Within scalar-relativistic r2SCAN, an isolated In⁰–La⁰ atom pair (energies in the center-of-mass system, collision at zero impact parameter, lowest state found) (remark: not checked against measurements) is found to have an apsis of the collision at 300 eV of 0.997 Å, an apsis of the collision at 1000 eV of 0.735 Å and an apsis of the collision at 3000 eV of 0.531 Å.
Within transition-state theory on rev-vdW-DF2//r2SCAN+rVV10, the reaction Ru(tmm)(CO)3 → Ru(tmm)(CO)2* + CO (Ru(tmm)(CO)3 = tricarbonyl(trimethylenemethane)ruthenium) on α-cristobalite SiO2(101) with 4.9 Si-H per nm² (1.63 nm² cell, gas at 10 Pa) (remark: this method missed its lab check on sticking probabilities; a higher saddle may lie on the way) is found to have a log10 of the net rate per site in s⁻¹ at 150 °C, ignoring competing reactions of -18.4, a log10 of the net rate per site in s⁻¹ at 250 °C, ignoring competing reactions of -14.7, a log10 of the net rate per site in s⁻¹ at 350 °C, ignoring competing reactions of -12.2 and a log10 of the net rate per site in s⁻¹ at 450 °C, ignoring competing reactions of -10.4.
Within ωB97M-V//ωB97X-D3(BJ), the gas-phase dissociation Cu(OtBu)⁻ → Cu⁻ + OtBu (remark: not checked against measurements) is found to have a reaction energy for dissociation at 0 K of 2.59 eV.
Within DFT (r2SCAN), an O atom (of a hydroxyl; neighbours Ga at 1.81 Å (which has 4 O), Zn at 1.96 Å (4 O); H at 1.034 Å; 1.03 Å from the defect) at interstitial H (charge +1; as a hydroxyl; nearest metals Ga at 2.2 Å, Zn at 2.3 Å, Zn at 2.4 Å, In at 3.1 Å and Ga at 3.1 Å) in a-InGaZnO4 (low density, 4.75 g/cc) (remark: such values missed their lab check; a learned potential made the glass; includes a lasting rearrangement of the glass) is found to have a C_Q(¹⁷O) of 5.07 MHz and an electric field gradient asymmetry parameter of 0.24.
Os_i in diamond cubic Si (space group Fd-3m) (charge -1, spin 1/2, about D2d symmetry, nucleus: Si with 4 Si at 2.30 to 2.39 Å and 1 Os at 2.46 Å, 2.46 Å from the atom with the most spin, mean of 4 alike) was studied in hybrid DFT (HSE06) (remark: the isotropic part lacks core polarization), where its ²⁹Si isotropic hyperfine coupling constant equals -12.0 MHz and its anisotropic ²⁹Si hyperfine constant b (A∥ = a + 2b) equals -9.79 MHz.
Within PBE0-D3(BJ)//ωB97X-D3(BJ), gaseous Mn(allyl)2 (name: bis(allyl)manganese) (remark: a ground state's spin is unsure) is found to have a sextet energy relative to the quartet (without ZPE) of 0.04 eV.
Within PBEsol ΔSCF on HSE06 geometries, an O atom (bonded to 2 Al at 1.80 to 1.81 Å and 1 Ga at 2.05 Å; 1.5 Å from the defect's centre; 0.8 Å into the amorphous Al2O3 from the interface at the Ga face (0001) of GaN) at an O vacancy (charge +2; 0.8 Å into the amorphous Al2O3 from the interface at the Ga face (0001) of GaN) in a stack of Al2O3 on (0001) GaN (remark: atoms' shifts narrowly missed their lab check; one small model of the interface; the glass has partly ordered; includes a wider rearrangement of the stack) is found to have an EB − ⟨EB⟩ for O 1s (average taken inside the amorphous Al2O3 without the defect) of 0.66 eV, a ΔE_init(O 1s) relative to the mean binding energy inside defect-free a-Al2O3 of 1.39 eV and a final-state contribution to the O 1s core-level shift relative to the mean line inside defect-free amorphous Al2O3 of -0.73 eV.
Within DFT (r2SCAN), F_C in 4H-SiC (4H polytype, charge +1, Cs symmetry, atom: the defect's F, with 2 Si as neighbours) is found to have a Si–F–Si valence angle of 150 °.
antipolar orthorhombic (Pbca) Hf0.5Zr0.5O2 with Ta on 6.25% of the cation sites and N on 3.12% of the anion sites (stress-free, one quasi-random Hf15Zr15Ta2O62N2 cell) was studied in r2SCAN+rVV10, where its effective CN of N equals 3.8, its mean bond length around N equals 2.111 Å, its effective CN of O equals 3.4 and its mean bond length around O equals 2.136 Å.
Within transition-state theory on optB88-vdW//r2SCAN+rVV10 (no better than guessing on published processes), the initial uptake of MoO2Cl2 with no inhibitor on bare Ir(111) versus amorphous HfO2 with 6.7 OH per nm² (precursor at 10 Pa) (remark: r2SCAN+rVV10 missed its lab check on sticking probabilities; first steps on ideal surfaces, not a film's selectivity; one patch of a glass that a learned potential made; the limits are for a further step that takes 1 s or no time; this approach missed its lab check on selectivity; uptake on Ir(111) may be too high) is found to have a lower limit of log_10[R_uptake(Ir(111))/R_uptake(HfO2)] at 400 °C of -3.9, a lower limit of log_10[R_uptake(Ir(111))/R_uptake(HfO2)] at 550 °C of -6.3, an upper estimate of log10 of the uptake rate on Ir(111) relative to HfO2 at 400 °C of 0.0 and an upper estimate of log10 of the uptake rate on Ir(111) relative to HfO2 at 550 °C of 0.1.
An O atom (bonded to 3 In and 1 Zn; 3.94 Å from the defect) at interstitial H (charge +1; as a hydroxyl; nearest metals Zn at 2.4 Å, Zn at 2.4 Å, Zn at 2.6 Å, Zn at 2.7 Å and Zn at 2.7 Å) in amorphous indium zinc oxide with an atomic In:Zn ratio of 1:5 was studied in DFT (r2SCAN) (remark: not checked against measurements; a learned potential made the glass; without the cell's charged background, about 0.2 eV higher per unit of positive charge; with the core hole its sign may differ), where its initial-state ΔBE(O 1s) vs. the O mean in the defect-free film equals 0.04 eV and its change in the atom's initial-state O 1s binding energy on introducing the defect equals 0.04 eV.
Within ωB97M-V//ωB97X-D3(BJ), the gas-phase dissociative ionization e⁻ + C2F5CN → CF3CFCN⁺ + F + 2 e⁻ (parent molecule: pentafluoropropionitrile) is found to have an Eth (thermochemical, 0 K) of 14.74 eV.
Within HSE06 on r2SCAN+rVV10 geometries, a free-standing (100) film of 6 cation layers cut from polar orthorhombic (Pca21) ZrO2 (polar axis c, at +3% biaxial strain, bare) (remark: this method missed its lab check; it may have no barrier to the lower form; only metastable; the k-mesh can miss a band edge) is found to have a bulk-referenced ionization potential on the side with the higher vacuum level of 8.28 eV and a bulk-referenced ionization potential on the side with the lower vacuum level of 8.14 eV.
An O atom (neighbours In at 2.11 Å (which has 5 O), In at 2.15 Å (5 O), In at 2.27 Å (6 O), In at 2.36 Å (6 O)) in amorphous In2O3 (defect-free, quenched sample 1) was studied in r2SCAN ΔSCF (remark: not checked against measurements; a learned potential made the glass), where its oxygen 1s core-level binding energy minus its mean value in the film without defects equals 0.09 eV.
phosphorus replacing aluminum at a Σ5 (310)[001] symmetrical tilt boundary in CsCl-structured RuAl (segregant areal density 1.18 nm^-2) was studied in RPBE (remark: not checked against measurements), where its energy of segregation from the same kind of site in bulk RuAl to the most stable site (negative if bound) equals -0.59 eV.
Co_N in Ta2N (space group P-31m) (most stable of the symmetry-inequivalent sites) was studied in DFT (r2SCAN), where its QTAIM atomic charge q(Co) equals -1.72 e, its Co magnetic moment equals 0.0 μ_B, its Ω_rel equals 11.6 Å3 and its d_min(Co-Ta) equals 2.32 Å.